Simulation summary

cubic Al$_2$WN$_4$ (Fd$\bar{3}$m, No. 227) / DFT-r2SCAN / calculated density 6.93 g/cm^3 / ΔE vs. competing phases 112 meV atom⁻¹ / cohesive energy of the solid 5.92 eV/atom
orthorhombic CuPdO$_2$ (Pmmm, No. 47) / r2SCAN+U / maximum magnetic moment on an individual atom 0.57 μB / magnetisation μ$_{0M}$ 0.00 T / absolute DOS spin polarization at E$_F$ 0.00 % / E(lowest non-FM order) − E(FM) -23 meV per magnetic atom
monoclinic Fe$_3$Ni$_3$Sb$_4$ (Pm, No. 6) / r2SCAN+rVV10 / calculated electronic band gap 0.00 eV
CsPt2In (C2/c), (11-1) surface / DFT-r2SCAN (remark: perhaps lowered by a distortion) / specific surface energy 0.25 J m⁻²
ScAlTiO5 (Cm) / DFT-r2SCAN / E$_f$ -3.41 eV/atom
orthorhombic Ti$_4$N (Cmmm, No. 65) / DFT-r2SCAN / calculated density 4.68 g/cm^3 / ΔE vs. competing phases 32 meV atom⁻¹ / cohesive energy of the solid 5.55 eV/atom / electronic density of states at the Fermi level N(E$_F$) 0.51 per eV per atom
tetragonal Ta$_2$CoB$_2$ (201) (P4/mbm, No. 127) / DFT-PBEsol / work function φ 4.60 eV
cubic ScNb$_3$C$_3$ (Pm$\bar{3}$m, No. 221) / DFT-r2SCAN / net spin moment 0.00 μ_B/atom